Calculations on a-Sn15Ge21Te53S11 with r2SCAN with HSE06's shift (remark: a learned potential made the glass) yield an index of refraction at 1550 nm of 4.521.
Calculations on amorphous Al57Zr22Hf21 oxide with r2SCAN+rVV10 (remark: a learned potential made the glass) yield a mass density (ρ) of 5.322 g/cm³, a modulus of elasticity in tension of 150 GPa, a mean cation coordination number of 5.38, a mean bond length ⟨d⟩ of 1.965 Å and a ΔEf of -3.43 eV atom⁻¹.